crystal; system; method; remark; stable charge state with the Fermi level at the VBM of monoclinic HfO2 [e]; charge state of lowest formation energy, Fermi level at the CBM of monoclinic HfO2 [e]
hydrogen at an interstitial site near the junction of monoclinic-phase HfO2(001) and amorphous SiO2; 0.5 Å deep in the amorphous SiO2 measured from interface #1, number of bonds: 1 to O for charge +1 e, 2 to Hf for charge -1 e; DFT (r2SCAN); "one site in one model; shallow levels aren't counted; its depth differs with its charge"; 1; -1